Simulation summary

Calculations on the S_O–Lu_Hf complex in monoclinic hafnium dioxide (charge +3, on the O site with 3 Hf at 2.04 to 2.14 Å, atom: Lu with 6 O at 2.08 to 2.33 Å and 1 S at 2.79 Å, part of the defect) with HSE06 ΔSCF on r2SCAN geometries (remark: such values missed their lab check, which had only other elements) yield a Lu 4d core-level binding energy shift relative to substitutional Lu on the Hf site in charge state -1 of 1.54 eV.